First-principles data

## baddeleyite (ZrO$_2$), Cd-on-Zr substitution ($\mathrm{Cd_{Zr}}$), net spin moment: 1 μB for charge +1, 0 μB for charge 0
DD-r2SCAN results
remark: the same atoms are lower as another defect; the host also self-traps holes; such values missed their lab check
vertical photoionization energy (hole release from charge +1): 2.44 eV

## beta-Ga$_2$O$_3$ in C2/m, S-on-O substitution adjacent to a Ga monovacancy ($\mathrm{S_{O}}$–$\mathrm{V_{Ga}}$), Ga site with 4 O neighbours at a mean 1.84 Å and O site with 3 Ga neighbours at a mean 1.91 Å, magnetic moment 0 μ_B at q = -1 and 1 μ_B at q = -2, metastable configuration at q = -1
DFT (r2SCAN) results
remark: the same atoms are lower as another defect; a lower electronic state was found; one charge is never the lowest (negative U); such energies were too low in their lab check
vertical photoionization energy (electron release from charge -2): 2.84 eV

## HfZrO$_4$ in Pc, Al-on-Zr substitution adjacent to an interstitial H atom ($\mathrm{Al_{Zr}}$–$\mathrm{H_{i}}$), net spin moment: 0 μB for charge 0, 1 μB for charge -1
HISS results
remark: one charge is never the lowest (negative U); such values missed their lab check
vertical photoionization energy (electron release from charge -1): 1.55 eV

## monoclinic HfO$_2$, Ca-on-Hf substitution adjacent to an interstitial F atom ($\mathrm{Ca_{Hf}}$–$\mathrm{F_{i}}$), spin-polarized, total moment 1 μB at charge state -2 and 0 μB at charge state -3, not the lowest-energy structure but a metastable one at charge state -2
DFT (r2SCAN) results
remark: one charge is never the lowest (negative U); the host also self-traps holes; such energies were too low in their lab check
vertical photoionization energy (hole release from charge -2): 2.75 eV